Computed values

Task: estimate the GGA-PBEsol result for Ag2InSbSe4 [I-4m2] (-0.5% biaxial strain parallel to (001)).
Answer: volume 22.1 Å³/atom